DFT results

* elementary step RhCl₂* → RhCl* + Cl* on Cl-covered Rh(211) with 3.7 preadsorbed Cl atoms per nm², supercell area of 1.07 nm²: harmonic transition-state theory on RPBE//rev-vdW-DF2 log10 kf(200 °C) in s⁻¹ 7.9, log10 kf(300 °C) in s⁻¹ 8.7, log10 kf(400 °C) in s⁻¹ 9.3, log10 of the reverse rate constant in s⁻¹ at 300 °C, per site at unit coverages 9.8
* reaction AlCpCl2* → AlCpCl* + Cl* on Al/Ir-terminated IrAl(110): harmonic transition-state theory on r2SCAN+rVV10//rev-vdW-DF2 (remark: the same calculation in rev-vdW-DF2 missed its lab check on barriers; the saddle has no imaginary mode on a rigid slab) log10 kf(200 °C) in s⁻¹ 9.1, log10 kf(300 °C) in s⁻¹ 9.7, log10 kf(400 °C) in s⁻¹ 10.1, log10 of the reverse rate constant in s⁻¹ at 300 °C, per site at unit coverages 9.2, base-10 logarithm of the reactive sticking coefficient at 300 °C 0.0
* CHCCHCCCHCHO* + O* → CHCCHCCCHCO* + OH* step on the (101̄1) surface of Ru: harmonic transition-state theory on RPBE//rev-vdW-DF2 (remark: a lower path, on which other bonds change too, may exist; the barrier may be far too high, as the path may not begin at the reactant's lowest pose) log10 of the forward rate constant in site⁻¹ s⁻¹ at 200 °C and unit coverages -7.5, log10 of the forward rate constant in site⁻¹ s⁻¹ at 300 °C and unit coverages -3.9, log10 of the forward rate constant in site⁻¹ s⁻¹ at 400 °C and unit coverages -1.4, log10 of the reverse rate constant in s⁻¹ at 300 °C, per site at unit coverages -3.7
* cleavage of hydrogen from surface-bound CH₃CCH, with CH₂CCH and H both staying adsorbed, on CoSi₂(111) terminated by silicon: harmonic transition-state theory on RPBE//rev-vdW-DF2 log10 kf(200 °C) in s⁻¹ -2.5, log10 kf(300 °C) in s⁻¹ 0.2, log10 kf(400 °C) in s⁻¹ 2.1, log10 of the reverse rate constant in s⁻¹ at 300 °C, per site at unit coverages 6.2, base-10 logarithm of the reactive sticking coefficient at 300 °C -5.1
* SiH₃F* → SiH₃* + F* on the Si-terminated tetragonal MoSi₂(112) surface: harmonic transition-state theory on optB88-vdW//rev-vdW-DF2 (remark: the same calculation in rev-vdW-DF2 missed its lab check on barriers) log10 kf(200 °C) in s⁻¹ 4.2, log10 kf(300 °C) in s⁻¹ 5.5, log10 kf(400 °C) in s⁻¹ 6.4, log10 of the reverse rate constant in s⁻¹ at 300 °C, per site at unit coverages -3.9, base-10 logarithm of the reactive sticking coefficient at 300 °C -6.7
* the reaction MoH* → Mo* + H* on Si-terminated Mo5Si3(110): harmonic transition-state theory on rev-vdW-DF2 (remark: this method missed its lab check on barriers; the saddle has no imaginary mode on a rigid slab; DFT didn't follow the whole path) log10 kf(200 °C) in s⁻¹ 12.2, log10 kf(300 °C) in s⁻¹ 12.4, log10 kf(400 °C) in s⁻¹ 12.5
* Co(CH₂CHCH₂)* ⟶ Co* + CH₂CHCH₂* dissociation on the mixed Al/Co-terminated (110) facet of CoAl: harmonic transition-state theory on optB88-vdW//rev-vdW-DF2 (remark: the same calculation in rev-vdW-DF2 missed its lab check on barriers; the program warned about an electronic state; the saddle has no imaginary mode on a rigid slab) log10 kf(200 °C) in s⁻¹ 4.4, log10 kf(300 °C) in s⁻¹ 5.7, log10 kf(400 °C) in s⁻¹ 6.6, log10 of the reverse rate constant in s⁻¹ at 300 °C, per site at unit coverages 6.5
* reaction Zr(Cp)* → Zr* + (Cp)* on Si-terminated ZrSi2(021) (axes c < a < b): harmonic transition-state theory on r2SCAN+rVV10//rev-vdW-DF2 (remark: the same calculation in rev-vdW-DF2 missed its lab check on barriers; the saddle has no imaginary mode on a rigid slab; the surface itself rearranges; DFT didn't follow the whole path) log10 kf(200 °C) in s⁻¹ -21.2, log10 kf(300 °C) in s⁻¹ -15.4, log10 kf(400 °C) in s⁻¹ -11.3, log10 of the reverse rate constant in s⁻¹ at 300 °C, per site at unit coverages 1.9
* cleavage of iodine from surface-bound SiBr₃I, with SiBr₃ and I both staying adsorbed, on NbSi₂(101̄2) terminated by silicon: harmonic transition-state theory on RPBE//rev-vdW-DF2 (remark: the reactant is unbound in this method, so this means little) log10 kf(200 °C) in s⁻¹ 10.8, log10 kf(300 °C) in s⁻¹ 11.1, log10 kf(400 °C) in s⁻¹ 11.4
* cleavage of bromine from surface-bound SiH₂Br₂, with SiH₂Br and Br both staying adsorbed, on Mo₃Si(110) terminated by silicon: harmonic transition-state theory on optB88-vdW//rev-vdW-DF2 (remark: the same calculation in rev-vdW-DF2 missed its lab check on barriers; it probably has a faster way to split) log10 kf(200 °C) in s⁻¹ 10.1, log10 kf(300 °C) in s⁻¹ 10.5, log10 kf(400 °C) in s⁻¹ 10.8, log10 of the reverse rate constant in s⁻¹ at 300 °C, per site at unit coverages 8.7, base-10 logarithm of the reactive sticking coefficient at 300 °C 0.0
* the reaction CH3CCHC(CH)O* + O* → CH3CCHC(C)O* + OH* on Mo(321): harmonic transition-state theory on r2SCAN+rVV10//rev-vdW-DF2 (remark: the same calculation in rev-vdW-DF2 missed its lab check on barriers) log10 of the forward rate constant in site⁻¹ s⁻¹ at 200 °C and unit coverages 1.0, log10 of the forward rate constant in site⁻¹ s⁻¹ at 300 °C and unit coverages 3.1, log10 of the forward rate constant in site⁻¹ s⁻¹ at 400 °C and unit coverages 4.6, log10 of the reverse rate constant in s⁻¹ at 300 °C, per site at unit coverages 4.0
* C₂H₅* → CH₃CH* + H* on Cu(111): harmonic transition-state theory on optB88-vdW//rev-vdW-DF2 (remark: the same calculation in rev-vdW-DF2 missed its lab check on barriers) log10 kf(200 °C) in s⁻¹ 1.3, log10 kf(300 °C) in s⁻¹ 3.3, log10 kf(400 °C) in s⁻¹ 4.7, log10 of the reverse rate constant in s⁻¹ at 300 °C, per site at unit coverages 8.9